Crystal	Space group	Theory	Result
NH4PdCl3	P-4m2, No. 115	DFT (r2SCAN)	H quadrupolar coupling magnitude 0.211 MHz; highest zero-field quadrupole resonance frequency of the H nuclei 0.158 MHz
BaMg2AgGe	I4mm, No. 107	DFT (r2SCAN)	Ge quadrupolar coupling magnitude 34.2 MHz; highest zero-field quadrupole resonance frequency of the Ge nuclei 5.69 MHz
ScTiRuO6	P-31c, No. 163	DFT (r2SCAN)	Ti quadrupolar coupling magnitude 7.12 MHz; highest zero-field quadrupole resonance frequency of the Ti nuclei 1.53 MHz; Vzz(Ru) 0.31 ×10²¹ V/m²; η of the EFG at Ru 0.47; Ru quadrupolar coupling magnitude 3.50 MHz; highest zero-field quadrupole resonance frequency of the Ru nuclei 1.01 MHz
Ni2CuAgN	P4/mmm	DFT (r2SCAN)	Cu quadrupolar coupling magnitude 3.43 MHz; highest zero-field quadrupole resonance frequency of the Cu nuclei 1.71 MHz; Vzz(Ag) -3.72 ×10²¹ V/m²; η of the EFG at Ag 0.00; Vzz(N) 2.78 ×10²¹ V/m²; η of the EFG at N 0.00
CsZnH3	P21/c	DFT (r2SCAN)	Zn quadrupolar coupling magnitude 31.2 MHz; highest zero-field quadrupole resonance frequency of the Zn nuclei 8.64 MHz
Pd2Au8Zn	C2/m	DFT (r2SCAN)	Zn quadrupolar coupling magnitude 0.992 MHz; highest zero-field quadrupole resonance frequency of the Zn nuclei 0.283 MHz
ZrMnSb2	P-3m1, No. 164	DFT (r2SCAN)	Mn quadrupolar coupling magnitude 23.0 MHz; highest zero-field quadrupole resonance frequency of the Mn nuclei 6.91 MHz; Vzz(Sb) 1.84 ×10²¹ V/m²; η of the EFG at Sb 0.00; Sb quadrupolar coupling magnitude 24.1 MHz; highest zero-field quadrupole resonance frequency of the Sb nuclei 7.24 MHz
olivine LiCoPO4	-	r2SCAN+U	Co quadrupolar coupling magnitude 104 MHz; highest zero-field quadrupole resonance frequency of the Co nuclei 21.8 MHz; Vzz(P) -1.65 ×10²¹ V/m²; η of the EFG at P 0.39